First-principles data

When Y2MgAg5 (I4/mmm, tetragonal) is calculated with r²SCAN, the V/N is 20.8 Å^3/atom.
We ran r²SCAN on FeRu5Al4 (P4/mmm) and found that its V/N is 13.2 Å^3/atom.
We ran r²SCAN on ordered Pd3Ga0.5Al0.5 (P4/mmm, tetragonal) and found that its V/N is 14.6 Å^3/atom.
We ran r²SCAN+rVV10 on Rb3LaNp2Te6 (C2/m) and found that its V/N is 39.4 Å^3/atom.